Computed values

Within r2SCAN, the P interstitial in Ti2N in No. 136 (P takes a site of N and pushes that atom out, under 1 bar of P2, if no compound forms) (remark: not checked against measurements; the lowest interstitial has a host atom off its site, which may take a high barrier to reach; in the undisturbed crystal it would dissolve less, bind to vacancies more strongly and perhaps move faster; beyond the dilute limit, so only a formal value) is found to have a log₁₀ ceq (dissolved P atoms per host atom, T = 100 °C) of -0.3.
Within RPBE on rescaled r²SCAN geometries, the P interstitial in TiAlN2 in No. 141 (P takes a site of N and pushes that atom out, under 1 bar each of PH3 and H2, if no compound forms) (remark: not checked against measurements; the small cell strains the interstitial, raising its energy) is found to have a log₁₀ ceq (dissolved P atoms per host atom, T = 100 °C) of -94.6, a log₁₀ ceq (dissolved P atoms per host atom, T = 400 °C) of -52.2 and a log₁₀ ceq (dissolved P atoms per host atom, T = 800 °C) of -32.5.